Simulation summary

With HSE06 ΔSCF, we obtain for an O atom (bonded to 2 Si at 1.64 to 1.65 Å with an angle of 141°; 0.3 Å into the Si0.75Ge0.25 from the interface) in a stack of SiO2/Si0.75Ge0.25(001) strained to Si (remark: atoms' shifts narrowly missed their lab check; one small model of the interface; the alloy is an ordered stand-in; includes this model's interface dipole) an O 1s chemical shift from the average binding energy in the bulk-like region of the amorphous SiO2 of -1.36 eV.
Calculations on a two-atom system of uncharged Si and Ba in free space (lowest electronic state found, head-on collision, by centre-of-mass energy) with scalar-relativistic r2SCAN (remark: not checked against measurements) yield an internuclear separation at closest approach for E = 1000 eV of 0.565 Å and an internuclear separation at closest approach for E = 3000 eV of 0.3794 Å.
With r2SCAN, we obtain for an O atom (bonded to 1 In, 1 Ga and 1 Zn; to 1 In, 1 Ga and 2 Zn without the defect; 1.64 Å from the defect) at interstitial H (charge +1; as a hydroxyl; nearest metals Zn at 2.3 Å, Zn at 2.4 Å, Zn at 2.5 Å, In at 2.5 Å and In at 2.7 Å) in amorphous InGaZnO4 (remark: not checked against measurements; a learned potential made the glass; without the cell's charged background, about 0.2 eV higher per unit of positive charge; with the core hole its sign may differ) an initial-state O 1s core-level shift (CLS) from the mean O binding energy in the defect-free film of 0.09 eV and an initial-state chemical shift of the O 1s XPS binding energy from the same atom's defect-free value of 0.14 eV.
With a collision-limit estimate on PBE0-D3(BJ) with Lindemann falloff, we obtain for the gas-phase reaction Ni(CH2CHCH2)Cp → Ni(CH2CHCH2) + Cp (remark: not checked against measurements) a log10 of the upper limit to the rate constant in s⁻¹ at 300 °C in 100 Pa of N2 of -12.8.